First-principles data

otherwise H-passivated (110) surface of Si, band of the Si-H stretch of SiH bonded to Ge and two Si (one mode per cell) at the reacting site before the step SiH2Cl2(g) → SiHCl2* + H* (at two bonded surface atoms (bare Ge and bare Ge)), 1.3 nm² surface cell
functional: PBEsol
remark: not checked against measurements; rough, from few k-points
absolute IR intensity A per cell (E ∥ surface, both directions summed): 75 km/mol

a-SiO₂ (4.1 OH/nm²), band of the O-C stretch of CH3 bonded to O (mixed with the skeletal bend at Si bonded to C and three O; Si-O stretch of O bonded to C and Si; the higher in wavenumber of 2 such; one mode per cell) at the reacting site after the step O-H* + SiPh(OMe)3 → O-SiPh(OMe)2* + MeOH, 1.5 nm² surface cell
functional: PBEsol
remark: not checked against measurements; one small patch, and a learned potential made the glass; the product may have lower forms
infrared band strength per cell for out-of-plane polarisation: 26 km/mol